DFT results

compound & symmetry & system & theory & remark & result \\
\hline
Pt5Co3 & No. 65 & Se interstitial (Se(i)) & DFT-r2SCAN & - & lattice volume expansion due to a single selenium interstitial 19.8 Å^3; Se-induced change in net cell magnetic moment (one atom added) 0.06 Bohr magnetons \\
HfSc4N5 & No. 71 & Se interstitial (Se(i)) & DFT-r2SCAN & with one N atom pushed out of its site & lattice volume expansion due to a single selenium interstitial 27.4 Å^3 \\
Nb4O5 & No. 137 & Se interstitial (Se(i)) & DFT-r2SCAN & - & lattice volume expansion due to a single selenium interstitial 22.4 Å^3; Se-induced change in net cell magnetic moment (one atom added) 0.39 Bohr magnetons \\
ZrHfN2 & No. 166 & Se interstitial (Se(i)) & DFT-r2SCAN & with one N atom pushed out of its site & lattice volume expansion due to a single selenium interstitial 28.4 Å^3 \\